wurtzite AlN alloyed with Ca and Ge at 4.17% and 4.17% of the cation sites, respectively, cell and ions relaxed to zero stress, single Al44Ca2Ge2N48 SQS cell by r²SCAN+rVV10 → crystal density 3.391 g/cm^3, effective polar-mode frequency perpendicular to the c-axis 656 cm⁻¹, effective polar phonon frequency for E ∥ c 599 cm⁻¹
NTa2 in P-3m1, randomly placed H atoms on N sites, concentration 18% on the nitrogen sublattice, 6.1 per 100 sites overall by DFT (PBEsol) → crystal density 15.8 g/cm^3, relative volume difference from the pristine crystal with the same number of sites (uncertain by 0.5 percentage points or more) -0.9 %
monoclinic (P21/c) Hf0.5Zr0.5O2 where La and Gd occupy 3.12% and 3.12% of the cation sites and compensating vacancies occupy 1.56% of the O sites, cell and ions relaxed to zero stress, single Hf15Zr15LaGdO63 SQS cell by r²SCAN+rVV10 → crystal density 7.902 g/cm^3, effective polar phonon wavenumber 336 cm⁻¹
solid W(C9H12)(CO)3 (C9H12 has SMILES [CH2-]CCC[c-]1cccc1), P21/c molecular crystal with 4 formula units in the primitive unit cell by rev-vdW-DF2 → ρ_calc 2.295 g/cm^3, lattice repeat distance along the unique axis 8.042 Å
wurtzite AlN with silicon substituted on 6.25% of cation sites and a compensating cation-vacancy concentration of 2.08% of cation sites, cell and ions relaxed to zero stress, single Al44Si3N48 SQS cell by r²SCAN+rVV10 → crystal density 3.265 g/cm^3, effective polar-mode frequency perpendicular to the c-axis 670 cm⁻¹, effective polar phonon frequency for E ∥ c 616 cm⁻¹
P42/nmc tetragonal ZrO2 containing 9.38% aluminum and 9.38% vanadium on the metal sites, cell and ions relaxed to zero stress, single Zr26Al3V3O64 SQS cell by r²SCAN+rVV10 (remark: the tetragonal cell is distorted, and is tetragonal only on average) → crystal density 5.685 g/cm^3
Mo2N in I41/amd, randomly placed Mo vacancies, 12.0 per 100 lattice sites, or 18% of the Mo sites by DFT (PBEsol) (remark: the perfect host distorts too; even the perfect host changes shape in PBEsol, so it may not keep this structure) → crystal density 8.32 g/cm^3, relative volume difference from the pristine crystal with the same number of sites (uncertain by 0.5 percentage points or more) -4.0 %
Pca2₁ HfO2 with 6.25% La on cation sites, compensated by vacancies on 1.56% of O sites, (111) epitaxial film, -2% biaxial strain, alloy modeled by one Hf30La2O63 SQS by r²SCAN+rVV10 → crystal density 10.420 g/cm^3, effective polar phonon wavenumber 305 cm⁻¹
cation-codoped polar orthorhombic ZrO2 containing Sc (6.25% of cation sites) and Nb (6.25% of cation sites), cell and ions relaxed to zero stress, single Zr28Sc2Nb2O64 SQS cell by r²SCAN+rVV10 → crystal density 5.946 g/cm^3, effective polar phonon wavenumber 305 cm⁻¹
solid W(C6H9)(C5H5)(CO)2 (C6H9 has SMILES C1=CCCC[CH-]1), hypothetical molecular crystal built by substitution into the Cr analogue's structure, P21/c, 4 f.u. per primitive cell by rev-vdW-DF2 → ρ_calc 2.260 g/cm^3, lattice repeat distance along the unique axis 7.486 Å
P21/c HfO2 with 6.25% of the cations replaced by In, charge-balanced by O vacancies at 1.56% site concentration, coherent with the (001) plane of the polar phase at -2% biaxial strain, in its own most stable orientation, one SQS supercell (Hf30In2O63) by r²SCAN+rVV10 → crystal density 10.230 g/cm^3, effective polar phonon wavenumber 361 cm⁻¹
wurtzite AlN with silicon substituted on 6.25% of cation sites and a compensating cation-vacancy concentration of 2.08% of cation sites, (0001) epitaxial film, -3% biaxial strain, alloy modeled by one Al44Si3N48 SQS by r²SCAN+rVV10 → crystal density 3.417 g/cm^3, effective polar-mode frequency perpendicular to the c-axis 714 cm⁻¹, effective polar phonon frequency for E ∥ c 659 cm⁻¹